Formula & System & Method & Remark & Isotropic ²⁹Si hyperfine coupling a [MHz] & Axial ²⁹Si hyperfine coupling b (A∥ = a + 2b) [MHz] \\
\hline
diamond cubic Si & B_Si-Ga_Si, charge -1, spin 1/2, about C3v symmetry, nucleus: Si with 3 Si at 2.34 to 2.37 Å and 1 Ga at 2.43 Å, 3.96 Å from the atom with the most spin, mean of 3 alike & DD-PBE0 on HSE06 geometries & probably depends on the cell's size; the isotropic part lacks core polarization & -1.85 & -2.47 \\